Calculated properties

* SrTiO3 (amorphous), reaction Ti-O + NH3 → Ti-NH2 + H-O of one molecule with one Ti-O bond, attack on Ti in one TiO4 unit, breaking a representative 1.78 Å bond to O with 1 Ti and 3 Sr neighbors at 99°, 108° and 133° to that bond: PBE0-D3(BJ) on r2SCAN+rVV10 geometries (remark: a learned potential made the glass; the attacked bond doesn't fully break) calculated E_LUMO − E_HOMO at Γ for the TS cell 4.93 eV, calculated zone-center band gap of the reacted supercell 5.01 eV
* SiO2 on Si0.75Ge0.25(110) strained to Si, Si dangling bond (backed by three Si, a centre of the Pb family) near the interface, 0.9 Å into the Si0.75Ge0.25 from interface 1, total charge 0, reaction: Si• + NH3 → Si-NH2 + H: LC-ωPBE + transition-state theory with a kT/h prefactor (remark: one path at one site in one model; the bonds that change differ from those named; the released atom ends up bonded, not free; the products have a lower arrangement; not checked against measurements) base-10 logarithm of the reverse rate constant (s⁻¹) including zero-point energy at 125 °C 9.5, base-10 logarithm of the reverse rate constant (s⁻¹) including zero-point energy at 400 °C 11.1
* gas-phase dissociative electron attachment e⁻ + PdCl2(tmeda) → PdCl2⁻ + tmeda, tmeda: tetramethylethylenediamine: PBE0-D3(BJ)//ωB97X-D3(BJ) (remark: not checked against measurements) thermochemical onset at 0 K -0.86 eV
* reaction Ru(CH2CHCH2)2(cod)* + O* → Ru(CH2CHCH2)(CH2CCH2)(cod)* + OH* on Ru(0001) precovered with 7.5 O per nm², 1.59 nm² cell, cod: 1,5-cyclooctadiene: rev-vdW-DF2 (remark: this method missed its lab check on clean surfaces' barriers) transition-state energy relative to the separately adsorbed reactants 1.56 eV
* baddeleyite (ZrO2), Ti–Hf defect pair (Ti_Zr–Hf_Zr), charge -2, spin 1, about C1 symmetry, nucleus: Zr with 7 O at 1.98 to 2.32 Å, 3.93 Å from the atom with the most spin: HSE06 (remark: hardly checked against measurements for such a metal; the isotropic part lacks core polarization) ⁹¹Zr dipolar hyperfine term T (A∥ = a_iso + 2T) 0.36 MHz
* solid FeMn2(CO)14, molecular crystal, space group C2/m, 2 formula units per primitive cell: PBE0-D4//rev-vdW-DF2 (remark: the same calculation in rev-vdW-DF2 missed its lab check on differences between like compounds; melting and decomposition are ignored; this method overstates metal-organics' vapor pressures, on average over tenfold) decimal logarithm of the saturated vapour pressure in Pa at 25 °C -2.2, decimal logarithm of the saturated vapour pressure in Pa at 75 °C 0.6, decimal logarithm of the saturated vapour pressure in Pa at 125 °C 2.6, T_sub at a vapor pressure of 1 Torr 384 K
* reaction MoCp(NO)* → Mo(Cp)* + NO* on Mo(111): optB88-vdW//rev-vdW-DF2 (remark: the same calculation in rev-vdW-DF2 missed its lab check; only an estimate, as no saddle converged) reaction barrier measured from the adsorbed reactant 0.33 eV
* freestanding rutile-type SnO2 (P42/mnm) nanosheet with (110) faces and a thickness of 6 cation layers, 2×1 cell with bare faces: 1 Ge substituted for Sn, 43 Å² cell, dopant layer = outermost cation layer: r2SCAN+rVV10 (remark: this method missed its lab check) Ge segregation energy relative to the film centre, negative when favourable -0.147 eV per Ge
* a-HfO2 on a-In3GaZn2O8, O atom (bonded to 1 In at 2.02 Å and 2 Hf at 2.05 to 2.17 Å; 2.3 Å from the defect's centre; 0.3 Å into the amorphous In3GaZn2O8 from the interface) at an O vacancy (charge +2; 0.7 Å into the amorphous In3GaZn2O8 from the interface) in a stack: PBEsol ΔSCF on HSE06 geometries (remark: atoms' shifts narrowly missed their lab check; one small model of the interface) O 1s binding energy shift with respect to the same atom without the defect 0.66 eV, O 1s binding-energy shift excluding final-state screening, vs. the same atom with no defect 0.66 eV, contribution of final-state screening to the oxygen 1s XPS shift compared with the same atom without the defect 0.00 eV
* aqueous [Ge(C6H5O3)(OH)4]⁻, octahedral, singlet, ligand bound by 1 carbonyl O and 1 phenolic O; ligand, in any protonation state: maltolate: ωB97M-V/SMD//B3LYP-D4 with no outer waters WBO(Ge–O, ligand phenolic) 0.45, Wiberg bond order between Ge and the ligand's carbonyl O 0.32, Ge–OH Wiberg bond index (min) 0.60, max. WBI(Ge–OH) 0.62
* Ge(100)-p(2×2) (clean, buckled dimers), C atom (bonded to 3 H and N; one of 6 alike) of intact adsorbed ZrCp(NMe2)3, θ = 0.78 nm⁻²: r2SCAN ΔSCF on r2SCAN+rVV10 geometries (remark: its lab check passed, but had no case like this) C 1s core ionization energy (relative to the vacuum level of the surface with no adsorbate, calibrated using one experimental peak) 290.82 eV
* Nb self-diffusion along the Σ5 (310)[001] symmetric tilt grain boundary in bcc Nb: PBEsol (remark: the same calculation in r2SCAN missed its lab check; may depend on the cell's width) diffusion activation energy along [1-30], including any defect formation 1.50 eV, activation energy in the easiest direction minus the bulk value -2.87 eV
* thermal ALD of TiSi2 on Si/Ti-terminated C54-TiSi2(131) (axes a < b < c) from TiBr4, then SiH3Cl, doses: 10 Pa for 2 s then 100 Pa for 10 s, with 5 s purges: a mean-field microkinetic model on rev-vdW-DF2 (worse than guessing on published processes) (remark: this model missed its lab check; saturation is unsure, as dense layers rebuild the surface; no growth of TiSi2; that may be false, as this functional puts deposition too far uphill) net number of Si atoms deposited per unit area per cycle at 400 °C 0.00 atoms/nm², net number of Ti atoms deposited per unit area per cycle at 400 °C 0.00 atoms/nm²
* a-Al2O3 on a-InGaZnO4, O atom (bonded to 3 Al at 1.82 to 2.13 Å and 1 In at 2.13 Å; bonded to the added In; 4.0 Å into the amorphous Al2O3 from the interface) at In on Al's site (charge 0; 5.1 Å into the amorphous Al2O3 from the interface) in a stack: r2SCAN ΔSCF on HSE06 geometries (remark: atoms' shifts narrowly missed their lab check; one small model of the interface) O 1s binding energy shift with respect to the same atom without the defect 0.37 eV
* ZrSi2 (Cmcm, No. 63), O bound to the Zr vacancy, vacancy creation plus O insertion beside 2 Si, H2O dissociating to supply O and give off H2, removed Zr at the pure element's chemical potential: PBEsol on rescaled r2SCAN geometries (remark: not checked against measurements) heat of solution without zero-point correction 4.34 eV, E_sol incl. r2SCAN ZPE 4.12 eV
* cubic GaP, Os on the Ga site (Os_Ga), spin magnetic moments of 1 and 2 μB in charge states 0 and -1, respectively: HISS + one-dimensional multiphonon theory with HSE06 coupling (remark: the spin is unsure; from an extrapolated curve; other routes probably dominate; such values missed their lab check badly, and real capture can be far faster) direct non-radiative multiphonon capture cross-section for electrons at 300 K, defect initially in charge state 0 1.4e-22 cm²
* Pd interface diffusion at the Rh(111) ∥ α-Al2O3(0001) CSL interface (Al-terminated), near-coincidence 3:1 cell, rotated through 30°, Al2O3 layer under -2.2% and -2.2% in-plane strain: RPBE (remark: the same calculation in r2SCAN missed its lab check; an idealized interface; the cell's two interfaces act on each other across the thin layer) migration energy of the Pd–vacancy pair on Rh sites along [-101] 1.53 eV, migration energy of the Pd–vacancy pair on Rh sites along [1-21] 1.53 eV
* Mg_Ga near the interface of the SiO2-capped polar faces of GaN, depth 3.5 Å in the GaN, Ga-polar (0001) face against SiO2, interface 1: HISS (remark: one site in one model; shallow levels aren't counted) stable charge state q at E_F = E_V (GaN) 0.00 e, equilibrium charge state with E_F at the conduction band edge of GaN -1 e
* amorphous In-Zn mixed oxide with a molar In-to-Zn ratio of 1:3, H on metal at an O vacancy holding one H (charge -1; with two electrons trapped on metals): LAK on r2SCAN geometries (remark: such values missed their lab check, which had only other elements; a learned potential made the glass; most sites may ionize in a larger cell; some sites aren't minima in HSE06; some sites include a lasting rearrangement of the glass; most sites are probably less stable than at charge +1) site-averaged ²H NMR quadrupolar coupling magnitude C_Q (27 sites) 0.065 MHz, ²H nuclear quadrupole coupling constant C_Q (absolute value, minimum over 27 sites) 0.032 MHz, ²H C_Q magnitude (max. of 27 sites) 0.095 MHz, 1σ spread in the magnitude of C_Q(²H) across 27 sites 0.014 MHz, size of the quadrupole coupling C_Q of ²H, mean over the 7 sites where it's bonded to 1 In and 1 Zn 0.067 MHz, mean abs(C_Q) of ²H over 15 sites coordinated by 2 Zn 0.062 MHz
* gaseous B(CF3)Cl2, name: dichloro(trifluoromethyl)borane: G0W0@ωB97X-D3(BJ)//ωB97X-D3(BJ) (remark: not checked against measurements) binding energy of occupied level 12 counted down from the HOMO, degenerate levels counted once 20.3 eV, binding energy of occupied level 13 counted down from the HOMO, degenerate levels counted once 20.6 eV, binding energy of occupied level 14 counted down from the HOMO, degenerate levels counted once 23.9 eV, binding energy of occupied level 15 counted down from the HOMO, degenerate levels counted once 26.4 eV, binding energy of occupied level 16 counted down from the HOMO, degenerate levels counted once 27.3 eV, binding energy of occupied level 17 counted down from the HOMO, degenerate levels counted once 38.3 eV
* amorphous In-Ga-Zn oxide (In:Ga:Zn = 1:4:1), O atom (neighbours Ga at 1.84 Å (which has 4 O), Ga at 1.96 Å (5 O), In at 2.11 Å (5 O)), defect-free, quenched sample 3: r2SCAN ΔSCF (remark: not checked against measurements; a learned potential made the glass) ΔE_B(O 1s) with respect to the pristine-film O average -0.36 eV
* VN (Fm-3m), in tension along [110], other stresses relaxed: r2SCAN (remark: in r2SCAN the structure is unstable, or nearly so, even before it's strained) true axial stress σ_t under 45% tensile strain 56.7 GPa, true axial stress σ_t under 47.5% tensile strain 55.9 GPa
* ZrSiO4 (I41/amd, No. 141), La on the Zr site (La_Zr), charge +1, spin 1, about C1 symmetry, nucleus: Si with 4 O at 1.60 to 1.65 Å, 1.65 Å from the atom with the most spin: DD-PBE0 on HSE06 geometries (remark: the defect's images may have set the spin's place; the isotropic part lacks core polarization) isotropic hyperfine constant a(²⁹Si) 12.4 MHz, silicon-29 dipolar hyperfine coupling constant (A∥ − A_iso)/2 -0.56 MHz
* amorphous SiO2 with 4.1 Si-CH3 groups/nm², surface Si atom (bonded to 2 O and C, and to O of the adsorbate; 0.1 Å below the adsorbate-free surface's top heavy atom) beside intact adsorbed OH, θ = 0.69 nm⁻²: r2SCAN on r2SCAN+rVV10 geometries (remark: one small patch, and a learned potential made the glass; at best metastable, as a reacted form is lower; a bond of the surface opens) ground-state QTAIM charge of Si 3.11 e, Bader charge on Si in the core-hole state, including the charge of the hole 2.98 e